Calculated properties

At the DFT (r2SCAN) level, Nb4BC2 (space group #63) shows a volume of 12.6 Å³/atom.

According to DFT (r2SCAN), the sodium palladium rhodium oxide Na3PdRh3O8 (space group #166) has a field gradient Vzz (Na) of -0.55 ×10²¹ V/m², a field gradient's asymmetry (Na) of 0.84, a quadrupole coupling size (Na) of 1.38 MHz, a highest NQR line (Na) of 0.766 MHz, a field gradient Vzz (Rh) of -1.52 ×10²¹ V/m² and a field gradient's asymmetry (Rh) of 0.84.

At the DFT (r2SCAN) level, GdTbO2S (space group #156) shows a volume of 16.9 Å³/atom.

At the r²SCAN+rVV10 level, Ir-193 Moessbauer spectrometry of gold iridium fluoride AuIrF6 (space group #2) shows an isomer shift against Ir metal (Ir) of -1.51 mm/s.

At the DFT (r2SCAN) level, the calcium zinc fluoride CaZnF4 (space group #141) shows a field gradient Vzz (Ca) of 2.24 ×10²¹ V/m², a field gradient's asymmetry (Ca) of 0.00, a quadrupole coupling size (Ca) of 2.21 MHz, a highest NQR line (Ca) of 0.474 MHz, a field gradient Vzz (Zn) of -5.95 ×10²¹ V/m² and a field gradient's asymmetry (Zn) of 0.00.

According to DFT (r2SCAN), Sc2HfGa6 intermetallic (space group #191) has a field gradient Vzz (Sc) of -2.28 ×10²¹ V/m², a field gradient's asymmetry (Sc) of 0.00, a quadrupole coupling size (Sc) of 12.1 MHz, a highest NQR line (Sc) of 2.60 MHz, a field gradient Vzz (Hf) of -14.9 ×10²¹ V/m² and a field gradient's asymmetry (Hf) of 0.00.

According to r²SCAN+rVV10, the calcium yttrium selenide CaY6Se8 (space group #225) has an elastic constant (C11) of 182 GPa, an elastic constant (C12) of 20.2 GPa and an elastic constant (C44) of 29.4 GPa.

At the r²SCAN+rVV10 level, the magnesium platinum telluride MgPtTe2 (space group #71) (remark: metallic, and in good metals electrons carry most of the heat) shows a bulk over shear modulus of 1.46, a longitudinal sound speed of 2.79 km/s, a transverse sound speed of 1.67 km/s, a mean sound speed of 1.84 km/s, a Debye temperature of 183 K and a minimum lattice thermal conductivity of 0.38 W/(m K).